DFT results

Crystal  Functional  Remark  Result
Mo(110) on BeAl2O4(100) (olivine structure)  r2SCAN+rVV10  this method failed a lab check: a work of adhesion's change between two substrates  work of separation 1.89 J m-2; work of adhesion (lesser of the work of separation and twice the metal surface energy) 1.89 J m-2; Young contact angle θ_Y 116 °
pyrite-type PdAs2(111)/hexagonal WSe2(0001)  r2SCAN+rVV10  this method failed a lab check: work of separation  work of separation 0.60 J m-2